{"compound": "monoclinic Ba2BiCoO5", "space_group": "P21/c", "method": "r2SCAN+U", "energy of formation [eV/atom]": -2.07}
{"compound": "Ta3Bi5", "space_group": "P4/mmm", "method": "r2SCAN+rVV10", "energy of formation [eV/atom]": 0.08}
{"compound": "monoclinic MgCr3S4", "space_group": "C2/c", "method": "r2SCAN", "energy of formation [eV/atom]": -1.03}
{"compound": "orthorhombic CsMnIrH6", "space_group": "P212121", "method": "r2SCAN", "energy of formation [eV/atom]": -0.29}
{"compound": "orthorhombic Pb2InGaTe5", "space_group": "Pna21", "method": "r2SCAN+rVV10", "energy of formation [eV/atom]": -0.41}
{"compound": "NbVS3", "space_group": "P-3", "method": "r2SCAN+rVV10", "energy of formation [eV/atom]": -1.30}
{"compound": "PtSn3O3(O2)", "space_group": "Pc", "method": "r2SCAN+rVV10", "energy of formation [eV/atom]": -0.99}
{"compound": "monoclinic YCuTeS", "space_group": "P21/c", "method": "r2SCAN+rVV10", "energy of formation [eV/atom]": -1.37}
{"compound": "orthorhombic CaMn2Co5", "space_group": "Cmcm", "method": "r2SCAN", "energy of formation [eV/atom]": -0.07}
{"compound": "In2SnTe", "space_group": "Pmma", "method": "r2SCAN", "energy of formation [eV/atom]": -0.20}
{"compound": "trigonal YNbPd2Se5", "space_group": "P3", "method": "r2SCAN+rVV10", "energy of formation [eV/atom]": -1.00}
{"compound": "triclinic Ni3MoO6", "space_group": "P-1", "method": "r2SCAN+U", "energy of formation [eV/atom]": -1.46}
{"compound": "tetragonal Au2Al3Si5", "space_group": "I-42m", "method": "r2SCAN", "energy of formation [eV/atom]": 0.12}
{"compound": "monoclinic AcSbS3", "space_group": "P21/c", "method": "r2SCAN+rVV10", "energy of formation [eV/atom]": -1.49}
{"compound": "trigonal In3O5", "space_group": "P3", "method": "r2SCAN", "energy of formation [eV/atom]": -1.63}
{"compound": "monoclinic Bi2MnSnS6", "space_group": "C2/m", "method": "r2SCAN+rVV10", "energy of formation [eV/atom]": -0.57}